{"formula": "W36Si54N10 in the amorphous state", "case": "quenched from the melt, no thermal motion", "xc": "r2SCAN + Kubo-Greenwood on PBEsol geometries", "remark": "this method missed its lab check on glasses; the true value may be far higher, owing to localization; such Si-rich glasses come out far too low; a learned potential made the glass", "ρ0 [micro-ohm cm]": 307}
{"formula": "Al", "sg": "Fm-3m", "case": "randomly placed P atoms on Al sites, mean over directions with stationary atoms, 2.9 defects for every 100 sites of the host lattice", "xc": "PBEsol + Kubo-Greenwood", "remark": "not checked against measurements", "residual electrical resistivity [micro-ohm cm]": 5.9, "specific residual resistivity of the defects ρ0/c [μΩ cm per % of sites]": 2.0}